Calculated properties

| formula | space group | system | functional | remark | result | lab value |
|---|---|---|---|---|---|---|
| Ga₄TeSeS₂ | P3m1, No. 156 | (0001) in-plane biaxial strain of -3% | PET-MAD-S 1.6+D3(BJ) (machine-learned potential) | - | lowest optical phonon at the zone centre (negative if imaginary) 20.27 cm⁻¹ | - |
| LiLa₄CuO₈ | Cmmm, No. 65 | +2.4% strain applied along the [100] axis | LDA | doubtful | computed band gap 0.65 eV | - |
| Pb₄SnS₅ | I4/mmm, No. 139 | under 8 GPa | PBE | - | volume 23.7 Å³ per atom | - |
| Al₂PSb | R3m, No. 160 | Pm chemical order, 50% hetero-pairs | SevenNet-0+D3(BJ) (machine-learned potential) | - | volume 23.9 Å³ per atom | - |
| SrPbZrTiO₆ | P4mm, No. 99 | +3% strain applied along the [001] axis | PBEsol | - | lattice constant a 3.956 Å; lattice constant c 8.539 Å; density 6.584 g/cm³; mean distance to the nearest neighbour 2.073 Å; shortest distance from Ti to its first shell of neighbours 1.775 Å; longest distance from Ti to its first shell of neighbours 2.237 Å | - |
| GaScO₃ | Cm, No. 8 | - | HSE06 | - | computed band gap 4.49 eV | - |
| B2 TiZn | Pm-3m | +0.8% biaxial strain in the (001) plane | PBE | - | volume 15.6 Å³ per atom | - |
| WRe | Cmmm, No. 65 | +2% (100) biaxial strain, out-of-plane dimension fixed | PBEsol | - | density of states within about 0.2 eV of the Fermi level 0.872 states/eV per atom; mean Fermi velocity 6.548 10⁵ m/s; energy relative to the unstrained cell 28.50 meV/atom; mean in-plane stress, positive in tension 14.23 GPa | - |
| ScAuCdAl | F-43m, No. 216 | - | r2SCAN | - | density of states within about 0.2 eV of the Fermi level 0.304 states/eV per atom; mean Fermi velocity 7.958 10⁵ m/s | - |
| Mo₃ReS₇Se | P3m1, No. 156 | (0001) in-plane biaxial strain of -1% | PBE+D3(BJ) | - | density of states within about 0.4 eV of the Fermi level 0.268 states/eV per atom; largest spin moment on one atom 0.051 μB; energy relative to the unstrained cell 2.527 meV/atom; mean in-plane stress, positive in tension -1.891 GPa; spin polarisation near the Fermi level 4.94 % | - |
| SnGe3Se4 | Cm | - | LDA | - | formation energy -0.32 eV per atom | - |
| NaOH | Pbcm | - | PBEsol | - | computed band gap 3.40 eV | - |
| GaAlO₃ | Cm, No. 8 | - | PBE | - | mean distance from the Ga site to its first shell of neighbours 1.950 Å | - |
| CaTiO3 | Amm2 | - | PBE | - | density 3.767 g/cm³; mean distance to the nearest neighbour 1.974 Å; lattice constant a 3.862 Å; lattice constant b 5.497 Å; lattice constant c 5.644 Å; mean distance from the Ca site to its 12 nearest neighbours 2.788 Å | CaTiO3 (perovskite, Pnma): density 4.05 g/cm³ (synthetic) |
| RbAgI2 | P-3m1 | at 4 GPa | PBE | - | volume 33.4 Å³ per atom | - |
| Cd₂Zn₂Se₃Te | Pmm2, No. 25 | +3.6% [001]/[010] shear strain | Stillinger-Weber (force field) | - | energy relative to the unstrained cell 3.700 meV/atom; shear stress 1.212 GPa | - |